First-principles data

Compound & Case & Method & Carbon-hydrogen distance in the activated complex (bond being broken) [Å] & Transition-state imaginary-mode wavenumber with immobile slab atoms, sign dropped [cm-1] & q$_{ads}$(TS), net Bader charge [e] & ZPE(TS) − ZPE(reactant state) [eV] \\
\hline
conversion of the ring species cyclo[C(CH$_2$CH$_3$)CH$_2$CH$_2$CH$_2$CH$_2$]* to cyclo[C(CH$_2$CH$_3$)CH$_2$CH$_2$CH$_2$CH]* with release of H* onto Ir(100) & - & rev-vdW-DF2 & 1.46 & 809 & 0.02 & -0.08 \\
the reaction Rh(C2H4)2(acac)* → Rh(CH3C(O)CHC(CH2)O)(C2H4)2* + H* on Rh(211) precovered with 11.2 H per nm² & 1.78 nm² cell, acac: acetylacetonate & rev-vdW-DF2 & 1.46 & 870 & -0.15 & -0.13 \\